Simulation summary

With transition-state theory on PBEsol with r²SCAN+rVV10's prefactor, we obtain for a single adatom of Co on Cu(111) with one quarter of its top-layer sites taken by Ti (remark: not checked against measurements; the adatom is metastable, as it's lower once it enters or rearranges the surface; functionals disagree on its spin; the added element's arrangement is assumed; the prefactor is assumed, and may be tenfold off) a rate per path of exchange with a surface atom (25 °C) of 0.0031 s⁻¹, a rate per path of exchange with a surface atom (100 °C) of 3.0 s⁻¹, a rate per path of exchange with a surface atom (250 °C) of 7600 s⁻¹ and a rate per path of exchange with a surface atom (400 °C) of 580000 s⁻¹.

With transition-state theory on PBEsol, we obtain for a Ti monomer on Ir(110) (remark: the same calculation in r2SCAN+rVV10 missed its lab check on barriers; the prefactor is assumed, and may be tenfold off) a rate per path of exchange with a surface atom (25 °C) of 0.0014 s⁻¹, a rate per path of exchange with a surface atom (100 °C) of 1.6 s⁻¹, a rate per path of exchange with a surface atom (250 °C) of 4800 s⁻¹ and a rate per path of exchange with a surface atom (400 °C) of 410000 s⁻¹.

With transition-state theory on PBEsol, we obtain for a Si monomer on W(211) (remark: the same calculation in r2SCAN+rVV10 missed its lab check on barriers; the prefactor is assumed, and may be tenfold off) a rate per path of exchange with a surface atom (25 °C) of 6.2e-27 s⁻¹, a rate per path of exchange with a surface atom (100 °C) of 4.1e-19 s⁻¹, a rate per path of exchange with a surface atom (250 °C) of 3.3e-10 s⁻¹ and a rate per path of exchange with a surface atom (400 °C) of 2.9e-05 s⁻¹.